{"compound": "Ruddlesden-Popper Ba2ZrO4", "space_group": "I4/mmm", "system": "Ba on Zr's site", "method": "the study of a defect in DD-RSH-CAM (with r²SCAN's lattice and size correction)", "donor level below the CBM (DD-RSH-CAM) [eV]": 3.74, "DD-RSH-CAM acceptor ionisation energy of the defect, measured from the valence band edge [eV]": 2.61, "deepest defect level from the nearest band edge (DD-RSH-CAM) [eV]": 2.64}
{"compound": "tetradymite-type Bi2Te2Se", "space_group": "R-3m, no. 166", "system": "H_i", "method": "a hydrogen-like model (on r²SCAN+rVV10's band mass)", "remark": "a hydrogen-like estimate", "donor level below the CBM (DD-RSH-CAM) [eV]": 0.00, "deepest defect level from the nearest band edge (DD-RSH-CAM) [eV]": 0.00}
{"compound": "beta-GaSe", "space_group": "P6_3/mmc, no. 194", "system": "Co_i", "method": "the study of a defect in DD-RSH-CAM (with r²SCAN+rVV10's lattice and size correction)", "donor level below the CBM (DD-RSH-CAM) [eV]": 0.45, "deepest defect level from the nearest band edge (DD-RSH-CAM) [eV]": 0.45}
{"compound": "Te6O11Cl2", "space_group": "Cmcm, no. 63", "system": "Cl_i", "method": "the study of a defect in DD-RSH-CAM (with r²SCAN+rVV10's lattice and size correction)", "donor level below the CBM (DD-RSH-CAM) [eV]": 3.30, "DD-RSH-CAM acceptor ionisation energy of the defect, measured from the valence band edge [eV]": 1.67}
{"compound": "epsilon-InSe", "space_group": "P-6m2", "system": "interstitial Ga", "method": "a hydrogen-like model (on r²SCAN+rVV10's band mass)", "remark": "a hydrogen-like estimate", "donor level below the CBM (DD-RSH-CAM) [eV]": 0.02, "deepest defect level from the nearest band edge (DD-RSH-CAM) [eV]": 0.02}
{"compound": "moissanite-6H (SiC)", "system": "Mg_Si", "method": "the study of a defect in DD-RSH-CAM (with r²SCAN's lattice and size correction)", "donor level below the CBM (DD-RSH-CAM) [eV]": 2.65, "DD-RSH-CAM acceptor ionisation energy of the defect, measured from the valence band edge [eV]": 1.03, "deepest defect level from the nearest band edge (DD-RSH-CAM) [eV]": 1.51}
{"compound": "Bi2ZnO5", "space_group": "Pbca", "system": "interstitial Zn", "method": "the study of a defect in DD-RSH-CAM (with r²SCAN's lattice and size correction)", "donor level below the CBM (DD-RSH-CAM) [eV]": 0.29, "deepest defect level from the nearest band edge (DD-RSH-CAM) [eV]": 0.29}
{"compound": "Ba3SrNb2O9 (barium strontium niobium oxide)", "space_group": "P6_3/m, no. 176", "system": "Sr_i", "method": "the study of a defect in DD-RSH-CAM (with r²SCAN's lattice and size correction)", "donor level below the CBM (DD-RSH-CAM) [eV]": 2.35}